Simulation summary

Within r2SCAN+U+rVV10, KMgTiBr$_{6}$ (No. 9) is found to have a formation energy from the elements of -1.64 eV atom⁻¹. Within r2SCAN+rVV10, Cs3Rb5H8 (R-3m) is found to have a formation energy from the elements of -0.28 eV atom⁻¹. Within r2SCAN meta-GGA, La$_{11}$In$_{6}$Ge$_{4}$ (No. 139) is found to have a formation energy from the elements of -0.79 eV atom⁻¹. Within r2SCAN+rVV10, NaSeS2 (C2/c) is found to have a formation energy from the elements of -0.51 eV atom⁻¹. Within r2SCAN+rVV10, CsMgBiPo3 (P21/m) is found to have a formation energy from the elements of -0.66 eV atom⁻¹. Ba$_{2}$AgSn$_{6}$ (No. 164) was studied in r2SCAN meta-GGA, where its formation energy from the elements equals -0.43 eV atom⁻¹. Within r2SCAN meta-GGA, Ga$_{3}$Al$_{7}$ (No. 12) is found to have a formation energy from the elements of 0.06 eV atom⁻¹. Tl2AuAsSe4 (C2) was studied in r2SCAN+rVV10, where its formation energy from the elements equals -0.20 eV atom⁻¹. NiMn$_{2}$(PO$_{4}$)$_{3}$ (No. 5) was studied in r2SCAN+U, where its formation energy from the elements equals -2.16 eV atom⁻¹. Within r2SCAN meta-GGA, La$_{3}$Au$_{2}$In$_{4}$ (No. 12) is found to have a formation energy from the elements of -0.79 eV atom⁻¹. Pd2AuTe6 (P-31m, trigonal) was studied in r2SCAN+rVV10, where its formation energy from the elements equals -0.25 eV atom⁻¹. Rb$_{6}$KO$_{4}$ (No. 186) was studied in r2SCAN+rVV10, where its formation energy from the elements equals -1.11 eV atom⁻¹. KNaMg$_{2}$P$_{2}$ (No. 99) was studied in r2SCAN meta-GGA, where its formation energy from the elements equals -0.77 eV atom⁻¹. Rb$_{3}$I$_{2}$Br (No. 164) was studied in r2SCAN+rVV10, where its formation energy from the elements equals -1.80 eV atom⁻¹. C$_{6}$H$_{18}$CaN$_{2}$O$_{7}$ (No. 15) was studied in r2SCAN+rVV10, where its formation energy from the elements equals -0.81 eV atom⁻¹. Within r2SCAN+rVV10, diyttrium triselenide (No. 15) is found to have a formation energy from the elements of -2.17 eV atom⁻¹.